Simulation summary

DFT (r2SCAN) gives Sn2ZrSe5Te (space group P3m1) (remark: doubtful: it includes the strain energy of another functional's geometry) a formation enthalpy of -0.75 eV per atom. vdW-DF predicts that La3MnAlS7 (space group P63) (spins ferromagnetic) (remark: doubtful: it includes the strain energy of another functional's geometry) has a formation enthalpy of -1.99 eV per atom.